Relaxed structures from a DFT study of interstitial H in amorphous In-Mg-Zn oxide (In:Mg:Zn = 3:1:2)

They can include metastable forms and reference structures, such as a clean host or a free molecule. Learned potentials proposed many of the starting structures, and made any amorphous part.

A periodic cell (HIn36Mg12O90Zn24, charge -1), relaxed in HSE06:
163
Lattice="12.8256 0 0 0 12.8256 0 0 0 12.8256" pbc="T T T"
O 4.485 11.786 0.247
O 9.709 11.652 0.48
O 11.763 7.891 0.75
Zn 6.524 5.566 0.934
In 11.02 5.926 0.896
In 10.783 9.761 0.909
Mg 0.424 0.046 0.977
In 3.188 5.604 1.05
In 5.831 8.5 1.088
O 2.226 1.341 1.188
O 7.53 7.319 1.22
O 10.395 3.833 1.327
O 12.424 10.961 1.276
O 6.851 0.528 1.461
O 7.546 3.999 1.459
O 4.908 6.627 1.454
O 7.185 10.369 1.485
In 9.756 0.653 1.77
In 12.284 3.193 1.783
Zn 0.534 7.477 1.936
O 1.688 9.246 1.85
O 11.898 1.11 2.118
O 2.669 3.867 2.123
In 5.598 11.726 2.084
Zn 6.853 2.28 2.268
O 12.532 5.485 2.393
O 9.801 9.187 2.7
O 4.859 9.4 2.664
In 3.502 1.9 2.788
O 9.847 6.127 2.806
O 2.215 6.618 2.774
Zn 8.628 7.579 2.77
O 8.765 2.063 3.048
In 9.035 4.144 3.114
In 0.388 10.316 3.142
In 3.066 8.457 3.173
O 1.29 12.188 3.223
O 5.312 2.684 3.29
In 8.493 10.656 3.309
O 4.242 12.692 3.257
O 9.589 12.33 3.496
In 1.513 4.801 3.631
O 12.46 8.303 3.589
O 0.205 3.065 3.704
In 0.395 1.028 3.932
O 6.58 10.95 4.054
In 11.506 6.26 4.222
O 7.398 7.432 4.376
In 5.968 8.902 4.471
Mg 10.911 9.164 4.545
Mg 8.854 0.904 4.593
O 2.461 1.499 4.636
O 10.413 4.281 4.738
O 2.336 9.911 4.698
In 2.889 12.147 4.747
O 4.199 7.747 4.846
O 7.609 3.985 4.871
O 12.014 10.775 4.924
Mg 6.149 2.531 4.997
O 2.818 4.608 5.244
O 9.063 9.756 5.239
O 0.155 5.212 5.296
Zn 6.882 5.749 5.391
O 7.101 0.848 5.48
Zn 11.991 3.329 5.489
Mg 3.931 6.061 5.71
O 10.821 7.521 5.733
O 12.428 1.177 5.826
Zn 8.901 7.85 5.837
In 6.205 11.747 5.931
Zn 11.223 12.284 5.934
Mg 3.087 2.819 5.975
Zn 3.574 9.201 6.053
Zn 0.671 10.143 6.074
O 9.832 0.878 6.274
O 5.548 9.707 6.344
O 4.931 2.529 6.525
In 9.22 4.18 6.474
O 1.56 11.853 6.481
O 4.277 12.209 6.464
O 5.463 5.364 6.644
O 8.379 6.082 6.628
In 1.398 5.082 6.938
Zn 9.184 10.345 7.105
Zn 1.05 0.837 7.186
O 11.047 3.443 7.316
In 8.037 1.03 7.41
O 1.744 3.116 7.397
O 2.863 6.53 7.404
O 7.704 11.608 7.42
O 0.231 8.937 7.515
Zn 4.601 1.038 7.72
Mg 5.965 3.694 7.678
O 10.87 11.291 7.691
Mg 11.275 7.586 7.807
Zn 11.086 1.55 7.861
O 7.928 3.208 7.865
O 9.334 8.583 7.949
O 3.199 9.393 7.907
O 12.724 6.039 8.121
In 2.893 11.495 8.16
Zn 5.205 9.145 8.304
O 2.807 0.777 8.385
O 6.225 7.525 8.403
Zn 1.829 8.052 8.364
In 8.218 6.888 8.519
O 6.31 0.823 8.644
In 4.621 6.141 8.566
O 12.778 1.16 8.82
Mg 11.614 4.504 8.847
O 10.098 5.885 8.855
H 0.378 6.376 8.923
In 12.309 10.328 8.977
O 9.436 1.064 9.055
Mg 1.613 2.402 9.253
O 4.995 4.227 9.256
Zn 9.988 12.072 9.335
O 5.005 10.79 9.427
In 6.866 11.784 9.385
O 1.288 11.206 9.484
Mg 8.702 2.757 9.733
O 11.368 8.619 9.756
O 0.346 3.845 9.98
O 1.32 7.129 10.05
Mg 9.453 9.029 10.095
O 8.625 10.829 10.081
O 4.336 7.35 10.199
O 8.125 7.51 10.476
O 11.482 11.695 10.524
In 0.546 0.029 10.613
O 10.26 3.57 10.697
Zn 10.207 5.654 10.738
Zn 6.148 7.288 10.889
O 2.062 1.602 11.053
O 7.383 2.894 11.221
Zn 12.009 2.82 11.327
In 5.168 3.825 11.273
Zn 2.849 7.627 11.318
In 1.066 5.231 11.375
In 12.591 8.081 11.419
In 4.781 10.486 11.495
O 6.698 12.045 11.469
O 11.922 6.071 11.616
O 6.139 5.55 11.861
O 3.142 4.37 12.032
O 6.285 9.105 11.973
Zn 10.594 12.789 11.964
O 12.177 1.035 12.107
O 3.254 9.319 12.113
O 4.916 1.917 12.162
O 9.479 9.122 12.202
In 6.868 1.116 12.288
In 8.031 10.658 12.347
In 3.304 0.494 12.381
Zn 8.516 7.426 12.387
O 1.568 12.022 12.352
O 9.33 5.671 12.456
In 8.921 3.559 12.603
O 9.146 1.395 12.705
O 1.793 6.674 12.735
In 1.339 9.995 12.688
Zn 2.079 2.881 12.774
O 0.289 3.693 12.8

A periodic cell (In36Mg12O90Zn24), relaxed in r2SCAN:
162
Lattice="12.8256 0 0 0 12.8256 0 0 0 12.8256" pbc="T T T"
Zn 2.118 2.976 0.149
O 4.154 11.639 0.394
In 2.136 10.544 0.499
O 9.741 11.671 0.495
O 11.943 8.007 0.558
Mg 0.278 0.131 0.844
In 11.037 5.915 0.875
In 10.863 9.832 0.886
Zn 6.545 5.575 0.991
In 3.246 5.653 1.059
O 2.205 1.318 1.237
O 7.581 7.31 1.241
In 5.902 8.513 1.181
O 12.584 10.955 1.248
O 10.365 3.805 1.343
O 6.76 0.49 1.473
O 7.519 3.983 1.485
O 4.952 6.659 1.547
O 7.197 10.37 1.519
In 9.746 0.641 1.789
In 12.263 3.179 1.763
Zn 0.64 7.43 1.833
O 1.818 9.214 1.967
O 11.873 1.079 2.113
O 2.725 3.849 2.052
In 5.577 11.671 2.164
Zn 6.83 2.245 2.292
O 12.565 5.5 2.312
O 9.86 9.208 2.674
O 4.859 9.421 2.732
In 3.528 1.84 2.819
O 9.888 6.142 2.761
O 2.255 6.583 2.807
Zn 8.677 7.602 2.782
O 8.726 2.038 3.043
In 9.026 4.138 3.122
In 0.385 10.277 3.196
O 5.313 2.684 3.326
In 3.125 8.374 3.333
In 8.521 10.654 3.334
O 1.376 12.098 3.261
O 4.265 12.662 3.347
O 12.459 8.278 3.471
O 9.627 12.328 3.546
O 0.253 3.018 3.644
In 1.567 4.738 3.605
In 0.435 0.972 3.887
O 6.607 10.946 4.103
In 11.55 6.233 4.177
O 7.424 7.405 4.364
Mg 10.924 9.149 4.522
Mg 8.865 0.917 4.621
In 6.014 8.905 4.575
O 2.467 1.466 4.657
O 10.441 4.258 4.709
O 2.332 9.83 4.806
In 2.904 12.105 4.839
O 7.633 3.982 4.888
O 12.002 10.767 4.944
Mg 6.159 2.534 5.036
O 4.278 7.697 4.951
O 2.867 4.566 5.23
O 0.191 5.154 5.198
O 9.059 9.716 5.246
Zn 6.907 5.741 5.42
O 7.107 0.844 5.502
Zn 12.022 3.287 5.459
O 10.839 7.509 5.671
O 12.44 1.177 5.777
Mg 3.984 5.989 5.766
Zn 8.926 7.812 5.796
Zn 11.233 12.329 5.942
Mg 3.107 2.786 5.984
In 6.193 11.756 5.981
Zn 0.677 10.152 6.109
Zn 3.539 9.085 6.191
O 9.848 0.956 6.304
O 5.519 9.719 6.422
In 9.263 4.177 6.485
O 1.54 11.858 6.533
O 4.271 12.219 6.543
O 4.944 2.51 6.571
O 8.421 6.101 6.643
O 5.529 5.342 6.699
In 1.389 5.069 6.904
Zn 9.194 10.336 7.102
Zn 1.059 0.878 7.171
O 11.113 3.5 7.315
In 8.037 1.046 7.436
O 1.719 3.068 7.353
O 2.908 6.492 7.426
O 0.128 8.976 7.512
O 7.727 11.612 7.458
Mg 5.974 3.679 7.732
Mg 11.366 7.569 7.698
O 10.834 11.348 7.685
Zn 4.572 1.042 7.79
Zn 11.073 1.62 7.895
O 7.943 3.229 7.891
O 0.023 6.206 7.944
O 9.434 8.622 8.013
O 3.094 9.303 8.008
In 2.883 11.446 8.224
Zn 1.535 7.77 8.329
O 2.788 0.764 8.449
O 6.237 7.554 8.441
Zn 5.114 9.108 8.374
In 8.259 6.934 8.531
In 4.636 6.157 8.615
O 6.306 0.849 8.7
Mg 11.808 4.737 8.697
O 12.759 1.198 8.794
O 10.17 5.93 8.875
In 12.297 10.4 8.949
O 9.428 1.091 9.093
Mg 1.618 2.439 9.238
O 4.969 4.221 9.291
Zn 9.957 12.099 9.331
O 4.955 10.807 9.417
In 6.833 11.787 9.405
O 1.254 11.237 9.533
Mg 8.665 2.768 9.76
O 0.341 3.89 9.941
O 11.411 8.751 9.903
Mg 9.467 9.078 10.129
O 1.309 7.243 10.236
O 8.591 10.883 10.174
O 4.362 7.35 10.289
O 8.13 7.56 10.498
O 11.437 11.738 10.538
In 0.496 0.097 10.566
Zn 10.174 5.532 10.721
O 10.171 3.512 10.821
Zn 6.18 7.299 10.934
O 2.007 1.705 11.056
O 7.313 2.904 11.234
Zn 12.008 2.885 11.294
In 5.19 3.847 11.302
In 1.133 5.208 11.369
Zn 2.858 7.65 11.371
In 12.492 7.858 11.366
In 4.791 10.502 11.492
O 6.528 11.995 11.543
O 11.896 5.891 11.656
Zn 10.496 0.047 11.9
O 6.155 5.575 11.922
O 3.098 9.437 11.921
O 3.149 4.425 12.048
O 6.255 9.11 12.029
O 12.107 1.088 12.09
O 4.898 1.924 12.22
O 9.498 9.134 12.241
In 3.272 0.609 12.327
In 6.851 1.108 12.303
O 1.529 12.164 12.312
Zn 8.543 7.436 12.398
In 8.03 10.666 12.376
O 9.326 5.685 12.459
In 8.882 3.555 12.63
O 9.062 1.354 12.703
O 0.309 3.685 12.795
O 1.756 6.727 12.821
